Simulation summary

| formula | symmetry | theory | volume per atom [Å³/atom] |
|---|---|---|---|
| tetragonal BaCu4SbP2 | P4/mmm | DFT-r2SCAN | 19.0 |